Relaxed structures from a DFT study of Mo((CH3)3CN)2Cl2 adsorbed on Mo(110) precovered with 11.4 O per nm²

They can include metastable forms and reference structures, such as a clean host or a free molecule. Learned potentials proposed many of the starting structures, and made any amorphous part.

A slab (C8Cl2H18Mo101N2O20), relaxed in rev-vdW-DF2 with the first 50 atoms held:
151
Lattice="13.6343 0 0 -4.5448 12.8545 0 0 0 27.5" pbc="T T F"
Mo 0 0 6
Mo 2.727 0 6
Mo 5.454 0 6
Mo 8.181 0 6
Mo 10.907 0 6
Mo -0.909 2.571 6
Mo 1.818 2.571 6
Mo 4.545 2.571 6
Mo 7.272 2.571 6
Mo 9.998 2.571 6
Mo -1.818 5.142 6
Mo 0.909 5.142 6
Mo 3.636 5.142 6
Mo 6.363 5.142 6
Mo 9.089 5.142 6
Mo -2.727 7.713 6
Mo 0 7.713 6
Mo 2.727 7.713 6
Mo 5.454 7.713 6
Mo 8.181 7.713 6
Mo -3.636 10.284 6
Mo -0.909 10.284 6
Mo 1.818 10.284 6
Mo 4.545 10.284 6
Mo 7.272 10.284 6
Mo 0.909 1.286 8.226
Mo 3.636 1.286 8.226
Mo 6.363 1.286 8.226
Mo 9.089 1.286 8.226
Mo 11.816 1.286 8.226
Mo 0 3.856 8.226
Mo 2.727 3.856 8.226
Mo 5.454 3.856 8.226
Mo 8.181 3.856 8.226
Mo 10.907 3.856 8.226
Mo -0.909 6.427 8.226
Mo 1.818 6.427 8.226
Mo 4.545 6.427 8.226
Mo 7.272 6.427 8.226
Mo 9.999 6.427 8.226
Mo -1.818 8.998 8.226
Mo 0.909 8.998 8.226
Mo 3.636 8.998 8.226
Mo 6.363 8.998 8.226
Mo 9.089 8.998 8.226
Mo -2.727 11.569 8.226
Mo 0 11.569 8.226
Mo 2.727 11.569 8.226
Mo 5.454 11.569 8.226
Mo 8.181 11.569 8.226
Mo 2.753 0.001 10.439
Mo 4.579 2.538 10.44
Mo 7.294 2.494 10.433
Mo 10.021 2.531 10.45
Mo 1.829 2.591 10.43
Mo 3.654 5.118 10.425
Mo 6.391 5.066 10.424
Mo 0.917 5.182 10.447
Mo 5.477 7.635 10.42
Mo 4.575 10.204 10.42
Mo 7.289 10.247 10.437
Mo 3.661 12.797 10.387
Mo 13.609 0.036 10.509
Mo 12.704 2.609 10.482
Mo 9.131 5.103 10.462
Mo 11.797 5.18 10.484
Mo 2.735 7.715 10.484
Mo 8.217 7.675 10.463
Mo -2.746 7.763 10.513
Mo 0.012 7.763 10.469
Mo 1.816 10.244 10.509
Mo -3.648 10.322 10.474
Mo -0.865 10.299 10.463
Mo 0.939 12.835 10.462
Mo 6.379 12.799 10.454
Mo 2.892 11.473 12.532
Mo 9.223 0.944 12.569
Mo 8.273 3.501 12.603
Mo 7.358 6.061 12.59
Mo 1.889 6.405 12.647
Mo -0.849 6.549 12.648
Mo 6.427 8.682 12.592
Mo -1.761 9.116 12.632
Mo -2.558 11.673 12.647
Mo 3.761 1.253 12.668
Mo 1.007 1.443 12.655
Mo 5.559 3.706 12.676
Mo 2.833 3.819 12.656
Mo 0.071 3.984 12.656
Mo 4.61 6.269 12.659
Mo 5.525 11.206 12.664
Mo 6.464 1.139 12.778
Mo 3.643 8.806 12.751
Mo 11.729 1.786 12.894
Mo 10.764 4.34 12.923
Mo 8.972 9.507 12.869
Mo 0.145 11.529 12.895
Mo 8.098 12.114 12.911
Mo 9.832 6.918 12.961
Mo 0.936 9.044 13.108
O 10.829 0.064 13.629
O 7.248 10.346 13.62
O 9.9 2.601 13.68
O 8.967 5.177 13.7
O 8.054 7.779 13.665
O 2.289 0.472 13.817
O 3.155 5.446 13.841
O 0.44 5.609 13.828
O 5.077 7.879 13.809
O 6.876 2.792 13.899
O 4.106 2.882 13.87
O 1.375 3.055 13.861
O 12.253 3.427 13.933
O 5.935 5.325 13.857
O 11.308 5.982 13.928
O -0.604 8.098 13.939
O 10.419 8.616 13.915
O 9.586 11.156 13.884
O 4.992 0.371 13.966
O 13.186 0.874 13.959
N 2.549 8.453 14.608
Cl 7.711 0.198 14.725
Mo 2.429 10.421 14.728
N 0.453 10.646 14.723
Cl 4.89 10.595 15.204
H -2.276 11.263 15.406
H 4.332 6.257 15.52
H 1.914 5.726 15.733
H -1.274 12.723 15.683
H 0.674 6.984 15.857
C 2.746 7.732 15.988
C -1.485 11.706 16.023
H -1.608 9.142 16.087
C -0.239 10.827 16.066
C 1.66 6.673 16.22
C 4.124 7.082 16.201
H 4.94 7.812 16.16
H 0.029 8.67 16.521
C -0.705 9.47 16.62
H 0.827 12.636 16.629
H 3.402 9.578 17.023
H 1.788 11.182 16.985
C 0.762 11.592 16.964
H -1.884 11.764 17.049
C 2.64 8.785 17.11
H 4.097 6.657 17.217
H 1.643 9.212 17.21
H 1.584 6.486 17.302
H -0.96 9.587 17.685
H 0.418 11.577 18.01
H 2.856 8.279 18.063

A slab (C8Cl2H18Mo101N2O20), relaxed in rev-vdW-DF2 with the first 50 atoms held:
151
Lattice="13.6343 0 0 -4.5448 12.8545 0 0 0 27.5" pbc="T T F"
Mo 0 0 6
Mo 2.727 0 6
Mo 5.454 0 6
Mo 8.181 0 6
Mo 10.907 0 6
Mo -0.909 2.571 6
Mo 1.818 2.571 6
Mo 4.545 2.571 6
Mo 7.272 2.571 6
Mo 9.998 2.571 6
Mo -1.818 5.142 6
Mo 0.909 5.142 6
Mo 3.636 5.142 6
Mo 6.363 5.142 6
Mo 9.089 5.142 6
Mo -2.727 7.713 6
Mo 0 7.713 6
Mo 2.727 7.713 6
Mo 5.454 7.713 6
Mo 8.181 7.713 6
Mo -3.636 10.284 6
Mo -0.909 10.284 6
Mo 1.818 10.284 6
Mo 4.545 10.284 6
Mo 7.272 10.284 6
Mo 0.909 1.286 8.226
Mo 3.636 1.286 8.226
Mo 6.363 1.286 8.226
Mo 9.089 1.286 8.226
Mo 11.816 1.286 8.226
Mo 0 3.856 8.226
Mo 2.727 3.856 8.226
Mo 5.454 3.856 8.226
Mo 8.181 3.856 8.226
Mo 10.907 3.856 8.226
Mo -0.909 6.427 8.226
Mo 1.818 6.427 8.226
Mo 4.545 6.427 8.226
Mo 7.272 6.427 8.226
Mo 9.999 6.427 8.226
Mo -1.818 8.998 8.226
Mo 0.909 8.998 8.226
Mo 3.636 8.998 8.226
Mo 6.363 8.998 8.226
Mo 9.089 8.998 8.226
Mo -2.727 11.569 8.226
Mo 0 11.569 8.226
Mo 2.727 11.569 8.226
Mo 5.454 11.569 8.226
Mo 8.181 11.569 8.226
Mo 1.849 2.549 10.447
Mo 4.61 2.528 10.45
Mo -0.887 2.557 10.448
Mo 10.014 2.567 10.443
Mo -1.793 5.138 10.444
Mo 0.954 5.119 10.445
Mo 9.112 5.162 10.43
Mo 0.018 7.684 10.446
Mo -0.907 10.254 10.439
Mo 7.298 10.272 10.416
Mo -1.803 12.831 10.438
Mo -0.003 0.007 10.458
Mo 10.898 0.018 10.46
Mo 7.317 2.515 10.466
Mo 3.696 5.1 10.466
Mo 6.423 5.108 10.47
Mo -2.723 7.72 10.451
Mo 2.758 7.684 10.462
Mo 5.482 7.696 10.474
Mo 8.192 7.723 10.457
Mo 1.823 10.26 10.475
Mo 4.526 10.28 10.468
Mo 9.994 10.288 10.458
Mo 0.951 12.812 10.511
Mo 3.628 12.843 10.539
Mo 5.532 11.519 12.5
Mo 11.042 3.926 12.584
Mo 3.712 1.173 12.652
Mo 0.976 1.25 12.681
Mo 9.187 1.397 12.705
Mo 2.897 3.749 12.692
Mo 5.668 3.662 12.685
Mo 0.155 3.825 12.658
Mo 8.393 3.941 12.659
Mo 1.935 6.299 12.697
Mo 4.677 6.252 12.709
Mo -0.785 6.397 12.69
Mo 7.398 6.396 12.714
Mo 10.116 6.456 12.684
Mo 3.696 8.847 12.704
Mo -1.758 8.926 12.689
Mo 0.979 8.859 12.68
Mo 6.386 8.924 12.673
Mo 9.12 9.011 12.72
Mo 0.01 11.392 12.652
Mo -2.683 11.518 12.688
Mo 8.219 11.621 12.69
Mo 11.761 1.324 12.802
Mo 6.41 0.978 13.028
Mo 2.77 11.391 13.046
O 7.355 2.592 13.759
O 12.32 3.03 13.794
O 11.413 5.482 13.85
O 5.043 7.891 13.837
O 4.858 0.143 13.889
O 2.282 0.315 13.853
O 13.181 0.397 13.882
O 4.24 2.789 13.852
O 1.438 2.887 13.861
O 6.027 5.313 13.85
O 0.518 5.441 13.878
O 3.272 5.368 13.888
O 8.744 5.468 13.905
O 2.287 7.908 13.876
O -0.445 8.005 13.895
O 7.717 8.045 13.876
O 10.452 8.074 13.896
O 1.223 10.448 13.916
O -1.409 10.568 13.877
O 9.526 10.66 13.868
N 10.411 1.181 14.551
Cl 6.681 10.877 14.678
Mo 4.621 12.479 14.7
N 7.229 0.023 14.804
Cl 3.723 10.13 15.077
H 4.93 1.561 15.7
H 9.681 3.647 15.688
H 0.036 11.857 15.725
H 12.867 1.865 15.88
H 12.059 3.461 15.935
C 10.665 1.738 15.96
H 8.55 2.34 16.079
C 6.48 0.062 16.166
H 6.5 2.264 16.164
C 5.804 1.433 16.346
C 12.01 2.424 16.276
C 9.55 2.736 16.292
H 1.345 10.8 16.307
C 0.899 11.798 16.39
H 5.372 12.563 16.726
H 7.122 12.836 16.77
C 10.699 0.488 16.876
H 3.488 11.809 17.277
C 2.949 12.769 17.313
H 8.199 0.75 17.358
H 5.454 1.51 17.386
H 12.093 2.432 17.376
H 9.603 3.033 17.351
H 0.529 11.916 17.421
H 10.559 0.783 17.927
H 2.39 12.775 18.261

A slab (C8Cl2H18Mo101N2O20), relaxed in rev-vdW-DF2 with the first 50 atoms held:
151
Lattice="13.6343 0 0 -4.5448 12.8545 0 0 0 27.5" pbc="T T F"
Mo 0 0 6
Mo 2.727 0 6
Mo 5.454 0 6
Mo 8.181 0 6
Mo 10.907 0 6
Mo -0.909 2.571 6
Mo 1.818 2.571 6
Mo 4.545 2.571 6
Mo 7.272 2.571 6
Mo 9.998 2.571 6
Mo -1.818 5.142 6
Mo 0.909 5.142 6
Mo 3.636 5.142 6
Mo 6.363 5.142 6
Mo 9.089 5.142 6
Mo -2.727 7.713 6
Mo 0 7.713 6
Mo 2.727 7.713 6
Mo 5.454 7.713 6
Mo 8.181 7.713 6
Mo -3.636 10.284 6
Mo -0.909 10.284 6
Mo 1.818 10.284 6
Mo 4.545 10.284 6
Mo 7.272 10.284 6
Mo 0.909 1.286 8.226
Mo 3.636 1.286 8.226
Mo 6.363 1.286 8.226
Mo 9.089 1.286 8.226
Mo 11.816 1.286 8.226
Mo 0 3.856 8.226
Mo 2.727 3.856 8.226
Mo 5.454 3.856 8.226
Mo 8.181 3.856 8.226
Mo 10.907 3.856 8.226
Mo -0.909 6.427 8.226
Mo 1.818 6.427 8.226
Mo 4.545 6.427 8.226
Mo 7.272 6.427 8.226
Mo 9.999 6.427 8.226
Mo -1.818 8.998 8.226
Mo 0.909 8.998 8.226
Mo 3.636 8.998 8.226
Mo 6.363 8.998 8.226
Mo 9.089 8.998 8.226
Mo -2.727 11.569 8.226
Mo 0 11.569 8.226
Mo 2.727 11.569 8.226
Mo 5.454 11.569 8.226
Mo 8.181 11.569 8.226
Mo 10.907 0.007 10.447
Mo 4.606 2.533 10.45
Mo -0.882 2.559 10.444
Mo 1.85 2.553 10.445
Mo 10.017 2.564 10.438
Mo -1.798 5.137 10.448
Mo 0.947 5.125 10.443
Mo 9.107 5.145 10.439
Mo 0.014 7.688 10.449
Mo -0.905 10.258 10.442
Mo 7.305 10.266 10.412
Mo -1.801 12.835 10.439
Mo 0.004 0.003 10.46
Mo 7.323 2.513 10.496
Mo 3.686 5.111 10.459
Mo 6.419 5.106 10.475
Mo -2.724 7.716 10.455
Mo 2.753 7.694 10.462
Mo 5.48 7.698 10.473
Mo 8.193 7.713 10.458
Mo -3.636 10.285 10.458
Mo 1.822 10.264 10.476
Mo 4.529 10.278 10.462
Mo 0.959 12.816 10.507
Mo 3.634 12.835 10.523
Mo 5.544 11.505 12.497
Mo 3.731 1.192 12.646
Mo 11.03 3.907 12.582
Mo 0.027 11.424 12.648
Mo 0.992 1.253 12.686
Mo 9.272 1.324 12.704
Mo 5.626 3.695 12.699
Mo 0.15 3.833 12.657
Mo 2.875 3.765 12.686
Mo 8.354 3.84 12.702
Mo 1.921 6.316 12.693
Mo 4.658 6.277 12.703
Mo -0.799 6.397 12.692
Mo 7.394 6.372 12.708
Mo 10.093 6.428 12.688
Mo -1.762 8.93 12.689
Mo 0.974 8.877 12.68
Mo 3.694 8.87 12.704
Mo 6.387 8.915 12.671
Mo 9.118 9.002 12.719
Mo -2.671 11.523 12.689
Mo 8.232 11.614 12.688
Mo 11.822 1.333 12.763
Mo 6.464 1.07 13.027
Mo 2.792 11.429 13.034
O 12.325 3.023 13.789
O 11.401 5.467 13.849
O 5.036 7.909 13.838
O 4.906 0.189 13.874
O 2.303 0.321 13.853
O 13.199 0.39 13.883
O 4.196 2.813 13.861
O 7.08 2.777 13.894
O 1.429 2.889 13.864
O 5.997 5.349 13.856
O 0.508 5.447 13.878
O 3.253 5.388 13.882
O 8.721 5.426 13.896
O 2.282 7.927 13.872
O -0.447 8.011 13.891
O 7.712 8.03 13.871
O 10.449 8.057 13.887
O 1.243 10.478 13.901
O -1.391 10.578 13.872
O 9.536 10.651 13.866
N 10.408 1.19 14.562
Cl 6.688 10.886 14.679
Mo 4.631 12.494 14.714
N 7.25 0.084 14.805
Cl 3.72 10.153 15.078
H 4.957 1.62 15.691
H 9.724 3.671 15.69
H 0.048 11.907 15.715
H 12.889 1.859 15.87
H 12.095 3.463 15.929
C 10.687 1.751 15.965
H 8.576 2.378 16.082
C 6.491 0.106 16.166
H 6.5 2.306 16.251
C 12.039 2.426 16.27
C 9.581 2.762 16.295
H 1.36 10.839 16.268
C 5.803 1.466 16.368
C 0.915 11.834 16.374
H 5.382 12.585 16.741
H 7.134 12.847 16.782
C 10.713 0.505 16.887
H 3.495 11.844 17.275
C 2.959 12.805 17.314
H 8.21 0.785 17.363
H 5.408 1.496 17.395
H 12.13 2.434 17.369
H 9.636 3.061 17.353
H 0.551 11.931 17.409
H 10.575 0.806 17.936
H 2.399 12.807 18.261

A slab (C8Cl2H18Mo101N2O20), relaxed in rev-vdW-DF2 with the first 50 atoms held:
151
Lattice="13.6343 0 0 -4.5448 12.8545 0 0 0 27.5" pbc="T T F"
Mo 0 0 6
Mo 2.727 0 6
Mo 5.454 0 6
Mo 8.181 0 6
Mo 10.907 0 6
Mo -0.909 2.571 6
Mo 1.818 2.571 6
Mo 4.545 2.571 6
Mo 7.272 2.571 6
Mo 9.998 2.571 6
Mo -1.818 5.142 6
Mo 0.909 5.142 6
Mo 3.636 5.142 6
Mo 6.363 5.142 6
Mo 9.089 5.142 6
Mo -2.727 7.713 6
Mo 0 7.713 6
Mo 2.727 7.713 6
Mo 5.454 7.713 6
Mo 8.181 7.713 6
Mo -3.636 10.284 6
Mo -0.909 10.284 6
Mo 1.818 10.284 6
Mo 4.545 10.284 6
Mo 7.272 10.284 6
Mo 0.909 1.286 8.226
Mo 3.636 1.286 8.226
Mo 6.363 1.286 8.226
Mo 9.089 1.286 8.226
Mo 11.816 1.286 8.226
Mo 0 3.856 8.226
Mo 2.727 3.856 8.226
Mo 5.454 3.856 8.226
Mo 8.181 3.856 8.226
Mo 10.907 3.856 8.226
Mo -0.909 6.427 8.226
Mo 1.818 6.427 8.226
Mo 4.545 6.427 8.226
Mo 7.272 6.427 8.226
Mo 9.999 6.427 8.226
Mo -1.818 8.998 8.226
Mo 0.909 8.998 8.226
Mo 3.636 8.998 8.226
Mo 6.363 8.998 8.226
Mo 9.089 8.998 8.226
Mo -2.727 11.569 8.226
Mo 0 11.569 8.226
Mo 2.727 11.569 8.226
Mo 5.454 11.569 8.226
Mo 8.181 11.569 8.226
Mo -0.008 0.063 10.433
Mo 4.559 2.541 10.449
Mo 7.292 2.469 10.409
Mo 3.664 5.118 10.448
Mo 6.392 5.071 10.429
Mo 9.115 5.081 10.424
Mo 2.759 7.675 10.446
Mo 1.836 10.241 10.435
Mo -3.602 10.299 10.397
Mo -0.9 10.296 10.442
Mo 0.92 12.82 10.437
Mo 2.733 0.015 10.455
Mo 10.906 0 10.539
Mo 10.049 2.509 10.502
Mo 1.83 2.581 10.458
Mo 12.708 2.602 10.476
Mo 0.92 5.148 10.455
Mo 11.792 5.159 10.513
Mo 0.003 7.721 10.45
Mo 5.523 7.661 10.479
Mo 8.222 7.692 10.469
Mo 10.894 7.725 10.499
Mo 4.577 10.23 10.458
Mo 7.281 10.284 10.473
Mo 3.68 12.788 10.467
Mo 8.253 11.658 12.465
Mo 8.255 3.419 12.585
Mo 7.389 6.07 12.58
Mo 6.463 1.105 12.679
Mo 0.969 1.35 12.707
Mo 3.747 1.251 12.696
Mo 5.55 3.691 12.694
Mo 2.848 3.833 12.691
Mo 0.09 3.925 12.654
Mo 4.685 6.282 12.699
Mo 1.931 6.379 12.694
Mo -0.798 6.518 12.689
Mo 3.751 8.817 12.67
Mo 1.022 8.942 12.681
Mo -1.698 9.107 12.692
Mo 9.215 9.236 12.669
Mo 2.77 11.419 12.654
Mo 0.085 11.528 12.682
Mo -2.661 11.664 12.683
Mo 10.764 4.174 12.831
Mo 6.528 8.826 12.781
Mo 5.466 11.23 12.807
Mo 9.237 1.026 12.929
Mo 9.965 6.777 12.891
Mo 11.827 1.465 13.004
O 9.034 5.056 13.592
O 8.124 7.676 13.652
O 12.165 3.286 13.834
O 7.731 0.133 13.926
O 5.022 0.293 13.893
O 2.324 0.42 13.858
O 6.857 2.725 13.881
O 4.128 2.861 13.898
O 1.407 3.01 13.852
O 6.011 5.313 13.874
O 3.249 5.442 13.887
O 0.482 5.547 13.871
O 11.372 5.822 13.917
O 5.086 7.879 13.885
O 2.32 8.002 13.886
O -0.411 8.142 13.884
O 10.537 8.374 13.943
O 3.973 10.438 13.876
O 1.365 10.572 13.872
O -1.347 10.731 13.884
N 6.411 10.333 14.567
N 10.365 1.011 14.695
Cl 9.336 10.885 14.673
Mo 7.027 12.216 14.667
Cl -0.247 1.054 15.001
H 8.62 3.212 15.248
H 10.328 3.753 15.498
H 6.584 7.689 15.679
H 4.246 8.739 15.804
C 9.515 3.115 15.871
H 7.837 1.089 16.028
C 9.954 1.659 16.022
H 8.037 8.676 16.01
C 6.156 9.811 15.99
C 6.973 8.539 16.249
H 4.064 10.455 16.234
C 4.687 9.562 16.371
C 8.754 0.873 16.588
H 4.357 12.641 16.552
H 11.901 2.378 16.722
H 7.751 11.151 16.785
H 9.241 3.501 16.866
C 6.683 10.902 16.946
H 6.052 11.805 16.929
C 11.114 1.681 17.036
H 11.575 0.701 17.219
H 6.891 8.291 17.318
H 4.671 9.289 17.439
H 8.599 1.166 17.637
H 10.717 2.032 18
H 6.635 10.542 17.985

A slab (C8Cl2H18Mo101N2O20), relaxed in rev-vdW-DF2 with the first 50 atoms held:
151
Lattice="13.6343 0 0 -4.5448 12.8545 0 0 0 27.5" pbc="T T F"
Mo 0 0 6
Mo 2.727 0 6
Mo 5.454 0 6
Mo 8.181 0 6
Mo 10.907 0 6
Mo -0.909 2.571 6
Mo 1.818 2.571 6
Mo 4.545 2.571 6
Mo 7.272 2.571 6
Mo 9.998 2.571 6
Mo -1.818 5.142 6
Mo 0.909 5.142 6
Mo 3.636 5.142 6
Mo 6.363 5.142 6
Mo 9.089 5.142 6
Mo -2.727 7.713 6
Mo 0 7.713 6
Mo 2.727 7.713 6
Mo 5.454 7.713 6
Mo 8.181 7.713 6
Mo -3.636 10.284 6
Mo -0.909 10.284 6
Mo 1.818 10.284 6
Mo 4.545 10.284 6
Mo 7.272 10.284 6
Mo 0.909 1.286 8.226
Mo 3.636 1.286 8.226
Mo 6.363 1.286 8.226
Mo 9.089 1.286 8.226
Mo 11.816 1.286 8.226
Mo 0 3.856 8.226
Mo 2.727 3.856 8.226
Mo 5.454 3.856 8.226
Mo 8.181 3.856 8.226
Mo 10.907 3.856 8.226
Mo -0.909 6.427 8.226
Mo 1.818 6.427 8.226
Mo 4.545 6.427 8.226
Mo 7.272 6.427 8.226
Mo 9.999 6.427 8.226
Mo -1.818 8.998 8.226
Mo 0.909 8.998 8.226
Mo 3.636 8.998 8.226
Mo 6.363 8.998 8.226
Mo 9.089 8.998 8.226
Mo -2.727 11.569 8.226
Mo 0 11.569 8.226
Mo 2.727 11.569 8.226
Mo 5.454 11.569 8.226
Mo 8.181 11.569 8.226
Mo 2.715 0.042 10.448
Mo 10.034 2.486 10.447
Mo 1.818 2.611 10.442
Mo -1.794 5.133 10.435
Mo -0.007 7.758 10.43
Mo -3.591 10.254 10.446
Mo -0.922 10.336 10.439
Mo -4.479 12.801 10.441
Mo 5.45 0.004 10.48
Mo -0.855 2.549 10.481
Mo 7.285 2.531 10.46
Mo 4.548 2.584 10.471
Mo 6.372 5.105 10.466
Mo 9.12 5.059 10.455
Mo 0.894 5.173 10.47
Mo 3.632 5.159 10.466
Mo 8.216 7.62 10.458
Mo -2.686 7.694 10.45
Mo 2.718 7.716 10.485
Mo 5.471 7.675 10.47
Mo 4.566 10.244 10.471
Mo 7.316 10.199 10.457
Mo 1.813 10.287 10.483
Mo 3.656 12.812 10.465
Mo 6.429 12.776 10.471
Mo 12.012 0.967 12.623
Mo 3.703 1.433 12.642
Mo 8.358 11.146 12.646
Mo 9.211 1.094 12.709
Mo 6.484 1.27 12.722
Mo 1.016 1.53 12.704
Mo 10.962 3.456 12.665
Mo 8.274 3.663 12.72
Mo 5.54 3.842 12.729
Mo 2.752 4.025 12.699
Mo -0.081 4.081 12.672
Mo 10.106 5.996 12.683
Mo 7.387 6.234 12.723
Mo 4.63 6.403 12.727
Mo 1.812 6.604 12.674
Mo -0.917 6.671 12.659
Mo 9.222 8.567 12.667
Mo 6.493 8.818 12.721
Mo 3.743 8.988 12.723
Mo 0.893 9.17 12.669
Mo -1.822 9.251 12.655
Mo 5.603 11.403 12.723
Mo 2.848 11.554 12.718
Mo 0.013 11.722 12.668
Mo -2.7 11.851 12.769
O -2.585 7.612 13.645
O 0.003 0.018 13.656
O -1.69 4.999 13.661
O -3.58 10.171 13.66
O 4.979 0.467 13.85
O 10.611 0.192 13.863
O 7.77 0.316 13.933
O 9.624 2.711 13.925
O 6.835 2.884 13.935
O 4.041 3.008 13.871
O 1.229 3.147 13.853
O 8.71 5.277 13.93
O 5.923 5.458 13.929
O 3.098 5.657 13.89
O 7.82 7.852 13.918
O 5.034 8.037 13.919
O 2.203 8.207 13.855
O 6.937 10.446 13.905
O 4.148 10.615 13.921
O 1.317 10.76 13.856
Cl -1.919 12.081 15.305
H 12.482 1.659 15.356
H 9.801 8.089 15.809
H 7.564 9.494 15.967
H 6.812 12.262 16.13
C 12.391 2.041 16.383
H 11.442 2.594 16.461
H -0.404 2.724 16.576
C 9.716 7.895 16.886
H 9.165 6.953 17.023
C 7.543 9.179 17.017
H 10.285 0.458 17.084
H 7.029 8.208 17.071
C 6.691 12.759 17.102
N 0.038 0.204 17.248
H 10.727 7.786 17.304
Mo -3.253 11.853 17.275
C 12.393 0.869 17.381
N 9.741 10.242 17.361
C 8.96 9.041 17.583
H 6.961 9.91 17.592
H 6.633 11.996 17.889
C 12.319 1.407 18.822
H 11.372 1.95 18.956
H -0.481 2.091 19.027
C 8.92 8.808 19.104
H 8.373 7.877 19.31
Cl -2.173 12.161 19.262
H 12.356 0.58 19.545
H 9.935 8.722 19.515
H 8.405 9.637 19.609

A slab (C8Cl2H18Mo101N2O20), relaxed in rev-vdW-DF2 with the first 50 atoms held:
151
Lattice="13.6343 0 0 -4.5448 12.8545 0 0 0 27.5" pbc="T T F"
Mo 0 0 6
Mo 2.727 0 6
Mo 5.454 0 6
Mo 8.181 0 6
Mo 10.907 0 6
Mo -0.909 2.571 6
Mo 1.818 2.571 6
Mo 4.545 2.571 6
Mo 7.272 2.571 6
Mo 9.998 2.571 6
Mo -1.818 5.142 6
Mo 0.909 5.142 6
Mo 3.636 5.142 6
Mo 6.363 5.142 6
Mo 9.089 5.142 6
Mo -2.727 7.713 6
Mo 0 7.713 6
Mo 2.727 7.713 6
Mo 5.454 7.713 6
Mo 8.181 7.713 6
Mo -3.636 10.284 6
Mo -0.909 10.284 6
Mo 1.818 10.284 6
Mo 4.545 10.284 6
Mo 7.272 10.284 6
Mo 0.909 1.286 8.226
Mo 3.636 1.286 8.226
Mo 6.363 1.286 8.226
Mo 9.089 1.286 8.226
Mo 11.816 1.286 8.226
Mo 0 3.856 8.226
Mo 2.727 3.856 8.226
Mo 5.454 3.856 8.226
Mo 8.181 3.856 8.226
Mo 10.907 3.856 8.226
Mo -0.909 6.427 8.226
Mo 1.818 6.427 8.226
Mo 4.545 6.427 8.226
Mo 7.272 6.427 8.226
Mo 9.999 6.427 8.226
Mo -1.818 8.998 8.226
Mo 0.909 8.998 8.226
Mo 3.636 8.998 8.226
Mo 6.363 8.998 8.226
Mo 9.089 8.998 8.226
Mo -2.727 11.569 8.226
Mo 0 11.569 8.226
Mo 2.727 11.569 8.226
Mo 5.454 11.569 8.226
Mo 8.181 11.569 8.226
Mo 8.102 0.044 10.445
Mo 4.513 2.589 10.399
Mo 7.296 2.591 10.447
Mo 10.009 2.565 10.446
Mo 6.392 5.169 10.447
Mo 9.131 5.15 10.445
Mo -2.725 7.721 10.445
Mo 2.728 7.727 10.425
Mo 5.436 7.734 10.442
Mo 8.177 7.731 10.436
Mo -0.949 10.297 10.443
Mo 1.757 10.325 10.446
Mo 4.455 10.306 10.433
Mo 7.212 10.277 10.417
Mo 6.282 12.842 10.408
Mo 2.676 0.003 10.467
Mo 5.407 0.025 10.456
Mo 13.583 0.006 10.494
Mo 1.806 2.563 10.502
Mo 12.724 2.556 10.458
Mo -1.779 5.121 10.504
Mo 0.939 5.123 10.494
Mo 3.663 5.125 10.508
Mo 0 7.735 10.455
Mo 9.959 10.3 10.46
Mo 11.451 1.148 12.582
Mo 6.298 1.405 12.581
Mo 8.411 3.949 12.626
Mo 0.804 9.055 12.633
Mo 5.131 11.631 12.637
Mo 3.477 1.127 12.686
Mo 5.744 4.099 12.704
Mo -0.88 6.533 12.683
Mo 10.038 6.528 12.661
Mo 1.869 6.564 12.653
Mo 4.573 6.585 12.687
Mo 7.305 6.583 12.672
Mo 8.953 9.029 12.69
Mo -1.938 9.05 12.684
Mo 3.468 9.137 12.669
Mo 6.218 9.083 12.668
Mo -0.104 11.524 12.683
Mo 7.894 11.508 12.664
Mo 11.228 3.798 12.813
Mo -3.025 11.527 12.776
Mo 0.601 1.214 12.902
Mo 0.359 3.975 12.886
Mo 2.51 11.65 12.88
Mo 8.889 1.431 12.968
Mo 3.081 3.949 12.981
O 4.62 2.563 13.462
O 12.651 2.488 13.584
O 2.118 0.331 13.794
O 1.628 2.72 13.76
O 9.852 4.824 13.768
O 0.535 7.477 13.84
O 4.872 10.015 13.838
O 6.533 12.437 13.821
O -1.033 4.943 13.91
O 7.147 4.907 13.858
O -2.208 7.412 13.882
O 8.716 7.398 13.897
O 3.248 7.527 13.864
O 5.973 7.475 13.883
O -3.273 9.92 13.916
O -0.522 9.934 13.862
O 7.6 9.914 13.895
O 9.131 12.355 13.93
O 4.438 5.024 13.973
O 1.752 5.06 13.958
Mo 7.161 0.708 14.93
N 2.656 11.609 14.878
Cl -0.067 12.805 14.868
N 8.965 1.385 15.001
H 2.223 8.848 15.292
H 11.755 1.589 15.397
H 10.521 3.732 15.634
H 0.738 9.747 15.751
C 1.781 9.54 16.019
H 4.416 9.6 16.019
Cl 6.149 2.446 16.1
H 11.158 0.105 16.184
C 11.159 1.202 16.229
C 9.738 1.778 16.24
H 8.818 3.768 16.165
C 2.598 10.819 16.157
C 9.8 3.307 16.341
H 4.737 11.293 16.418
C 4.039 10.46 16.582
H 1.788 9.015 16.987
H 0.84 11.762 17.076
H 11.66 1.515 17.157
C 1.919 11.672 17.253
H 10.135 3.583 17.352
H 2.342 12.683 17.351
H 8.985 0.147 17.495
C 9.055 1.24 17.509
H 8.065 1.682 17.669
H 4.042 10.203 17.652
H 2.064 11.183 18.227
H 9.68 1.513 18.373
